{"compound": "InGaTe2", "space_group": "R3m", "method": "HSE06+D3", "atomic volume [Å^3/atom]": 31.1}
{"compound": "rhombohedral Sn3IrF3", "space_group": "R-3c", "method": "DFT-r2SCAN", "ΔEf [eV per atom]": -1.71}
{"compound": "triclinic CaAgCdO3", "space_group": "P-1", "method": "DFT-HSE06", "computed minimum direct band gap [eV]": 0.82, "computed band gap in the presence of spin-orbit coupling [eV]": 0.68}
{"compound": "orthorhombic Ga2GeO5", "space_group": "Pnnm", "method": "DFT-r2SCAN", "modulus of rigidity (G) [GPa]": 63, "elastic modulus [GPa]": 163}
{"compound": "pyrochlore Gd2Mn2O7", "system": "(211) facet", "method": "DFT-r2SCAN", "ionization energy [eV]": 4.98}
{"compound": "GaGeSe", "space_group": "P3m1", "method": "HSE06 with spin-orbit coupling", "computed band gap Eg [eV]": 0.99}
{"compound": "monoclinic ordered CuAlTe1.5Se0.5", "space_group": "C2", "method": "a model fitted to full electron-phonon transport (PBEsol, on bands fitted to HSE06's, with spin-orbit coupling)", "n-type PF_max (averaged over directions, model fitted to full electron-phonon matrix elements) [μW/(cm K²)]": 12}
{"compound": "tetragonal Ni8Pt", "space_group": "I4/mmm", "system": "(101) facet", "method": "DFT-r2SCAN", "electron work function [eV]": 4.59}
{"compound": "tetragonal KCu4Te2S", "space_group": "P4/mmm", "method": "DFT-PBEsol", "atomic volume [Å^3/atom]": 20.3}
{"compound": "triclinic ScSeS", "space_group": "P-1", "method": "DFT-r2SCAN", "mass per unit volume [g/cm3]": 4.02, "energy above the lowest-energy combination of other phases [meV atom⁻¹]": 67, "cohesion energy [eV per atom]": 4.87}
{"compound": "Pd3TeO6", "space_group": "R-3m", "method": "a learned potential, on a structure that the potential relaxed and DFT didn't", "MLIP-relaxed volume (no DFT relaxation) [Å^3/atom]": 13.53, "energy of formation ΔEf from a machine-learned interatomic potential at the geometry optimized with that potential rather than DFT [eV per atom]": -0.674, "ML-potential decomposition energy (negative if stable, structure relaxed by the potential and not by DFT) [meV atom⁻¹]": 78}
{"compound": "CuAlSi2As4", "space_group": "I-4", "system": "temperature: 300", "method": "DFT-HSE06", "largest principal value of the lattice thermal conductivity tensor at room temperature (HSE06, phonon BTE) [W m⁻¹ K⁻¹]": 30.35, "direction-averaged LTC in the isotopically pure limit at room temperature (phonon BTE at the HSE06 level) [W m⁻¹ K⁻¹]": 29.52, "four-phonon scattering rate normalized to the total rate for heat-carrying phonons at room temperature (BTE at the HSE06 level) [%]": 11.3, "Λ50 at room temperature (phonon BTE, HSE06) [nm]": 383.7, "κph(300 K) along a from HSE06 Boltzmann transport calculations [W m⁻¹ K⁻¹]": 30.35, "HSE06 phonon thermal conductivity in the b direction at room temperature from Boltzmann transport theory [W m⁻¹ K⁻¹]": 30.35}
{"compound": "Nb3As2Te", "space_group": "P-6m2", "method": "DFT-r2SCAN", "mass per unit volume [g/cm3]": 8.14, "energy above the lowest-energy combination of other phases [meV atom⁻¹]": 117, "cohesion energy [eV per atom]": 5.14, "DOS at EF [per eV per atom]": 0.47}
{"compound": "delafossite AgAlO2", "space_group": "R-3m", "system": "temperature: 300, carriers: electrons, doping: 19", "method": "phonons at Γ and the response to a field (r2SCAN+rVV10)", "static dielectric constant used in AMSET": 10.0, "polar phonon effective energy ħω_eff [meV]": 56}
{"compound": "RhTa13O34", "space_group": "P-1", "method": "r2SCAN+rVV10", "net magnetic moment μ [μB per atom]": 0.00}
{"compound": "orthorhombic SnO2", "space_group": "Pnma", "method": "DFT-r2SCAN", "pressure coefficient of the mean refractive index [10⁻³ per GPa]": 3.46, "maximum Brillouin figure of merit n⁷p²/(ρv) [10⁻⁹ m² s/kg]": 192.5}